tetragonal HgCu₂SiS₄ [I-42m] / r2SCAN / V/N 19.2 Å³/atom
ZrAu [Pmma] / PET-OMat-S (machine-learned potential) / V/N 19.8 Å³/atom